Calculated properties

| compound | symmetry | case | method | result |
|---|---|---|---|---|
| W3Ag2Ni | P4/mmm, no. 123 | at the lattice parameters of W3Ir2Ni | HSE03 | elastic constant C33 397.7 GPa; elastic constant C44 170.6 GPa; Poisson's ratio ν_H in the Hill approximation 0.371; polycrystalline longitudinal sound velocity 5.069 km s⁻¹; transverse wave speed c_T in a polycrystalline solid 2.293 km s⁻¹; Debye temperature from elastic constants 317.7 K |
| dihafnium selenide (Hf2Se) | P6_3/mmc, no. 194 | - | DFT-HSE06 | elastic constant C33 272.6 GPa; elastic constant C44 103.4 GPa; Poisson's ratio ν_H in the Hill approximation 0.251; polycrystalline longitudinal sound velocity 4.425 km s⁻¹; transverse wave speed c_T in a polycrystalline solid 2.553 km s⁻¹; Debye temperature from elastic constants 306.5 K |
| Ti2CoNi | I4/mmm, no. 139 | - | DFT-r2SCAN | elastic constant C33 220.1 GPa; elastic constant C44 59.74 GPa; Poisson's ratio ν_H in the Hill approximation 0.402; polycrystalline longitudinal sound velocity 5.629 km s⁻¹; transverse wave speed c_T in a polycrystalline solid 2.281 km s⁻¹; Debye temperature from elastic constants 325.6 K |
| Ta5RuGe2 | P-4m2, no. 115 | - | DFT-PBEsol | elastic constant C33 456.5 GPa; elastic constant C44 90.63 GPa; Poisson's ratio ν_H in the Hill approximation 0.287; polycrystalline longitudinal sound velocity 4.946 km s⁻¹; transverse wave speed c_T in a polycrystalline solid 2.704 km s⁻¹; Debye temperature from elastic constants 355.7 K |
| Sr5Ag | P4/mmm, no. 123 | - | DFT-HSE06 | elastic constant C33 17.21 GPa; elastic constant C44 6.71 GPa; Poisson's ratio ν_H in the Hill approximation 0.331; polycrystalline longitudinal sound velocity 2.544 km s⁻¹; transverse wave speed c_T in a polycrystalline solid 1.279 km s⁻¹; Debye temperature from elastic constants 117.7 K |
| HfZr3Pb2As2 | P3m1, no. 156 | at the lattice parameters of HfZr3Sb2As2 | DFT-r2SCAN | elastic constant C33 165.7 GPa; elastic constant C44 104.8 GPa; Poisson's ratio ν_H in the Hill approximation 0.368 |
| ZrCo3Al2 | P4/mmm, no. 123 | - | DFT-PBEsol | elastic constant C33 284.4 GPa; elastic constant C44 78.42 GPa; Poisson's ratio ν_H in the Hill approximation 0.298; polycrystalline longitudinal sound velocity 6.415 km s⁻¹; transverse wave speed c_T in a polycrystalline solid 3.438 km s⁻¹; Debye temperature from elastic constants 490.7 K |
| RbBeP | P6_3/mmc, no. 194 | - | DFT-r2SCAN | elastic constant C33 89.17 GPa; elastic constant C44 21.97 GPa; Poisson's ratio ν_H in the Hill approximation 0.196; polycrystalline longitudinal sound velocity 5.517 km s⁻¹; transverse wave speed c_T in a polycrystalline solid 3.393 km s⁻¹; Debye temperature from elastic constants 395.1 K |
| Ca4SbSe2Cl | I4/mmm, no. 139 | at the lattice parameters of Ca4AsSe2Cl | DFT-HSE06 | elastic constant C33 90.95 GPa; elastic constant C44 22.63 GPa; Poisson's ratio ν_H in the Hill approximation 0.249; polycrystalline longitudinal sound velocity 5.023 km s⁻¹; transverse wave speed c_T in a polycrystalline solid 2.904 km s⁻¹; Debye temperature from elastic constants 322.9 K |
| C6H18B3Cl6N3Si3 | R3c, no. 161 | - | r²SCAN+D3(BJ) | elastic constant C33 13.83 GPa; elastic constant C44 3.99 GPa; Poisson's ratio ν_H in the Hill approximation 0.278 |
| Pt5CuSi | P4/mmm, no. 123 | - | SG4 | elastic constant C33 316.5 GPa; elastic constant C44 93.29 GPa; Poisson's ratio ν_H in the Hill approximation 0.347; polycrystalline longitudinal sound velocity 4.556 km s⁻¹; transverse wave speed c_T in a polycrystalline solid 2.204 km s⁻¹; Debye temperature from elastic constants 301.1 K |
| Ca2Au3Ga | R-3m | on the lattice of Ca2Pd3Ga | DFT-r2SCAN | elastic constant C33 207.3 GPa; elastic constant C44 41.57 GPa; Poisson's ratio ν_H in the Hill approximation 0.353; polycrystalline longitudinal sound velocity 4.160 km s⁻¹; transverse wave speed c_T in a polycrystalline solid 1.984 km s⁻¹; Debye temperature from elastic constants 250.1 K |
| HfAgSi2 | P4/nmm | on the lattice of HfCuSi2 | DFT-PBEsol | elastic constant C33 270.9 GPa; elastic constant C44 110.8 GPa; Poisson's ratio ν_H in the Hill approximation 0.285; polycrystalline longitudinal sound velocity 5.885 km s⁻¹; transverse wave speed c_T in a polycrystalline solid 3.228 km s⁻¹; Debye temperature from elastic constants 436.6 K |
| TiWIr6 | P-6m2, no. 187 | - | DFT-r2SCAN | elastic constant C33 704.4 GPa; elastic constant C44 175.2 GPa; Poisson's ratio ν_H in the Hill approximation 0.253; polycrystalline longitudinal sound velocity 5.596 km s⁻¹; transverse wave speed c_T in a polycrystalline solid 3.219 km s⁻¹; Debye temperature from elastic constants 438.0 K |
| Y2Pb | P4/nmm, no. 129 | - | DFT-HSE06 | elastic constant C33 140.1 GPa; elastic constant C44 36.78 GPa; Poisson's ratio ν_H in the Hill approximation 0.222; polycrystalline longitudinal sound velocity 3.924 km s⁻¹; transverse wave speed c_T in a polycrystalline solid 2.346 km s⁻¹; Debye temperature from elastic constants 249.2 K |
| TiWS2Se2 | P-3m1, no. 164 | at the lattice parameters of NbWS2Se2 | r²SCAN+D3(BJ) | elastic constant C33 50.50 GPa; elastic constant C44 10.48 GPa; Poisson's ratio ν_H in the Hill approximation 0.253 |